Simulation summary

## In4MgON4 (No. 36)
r2SCAN+rVV10 results
V/N: 14.8 A^3/atom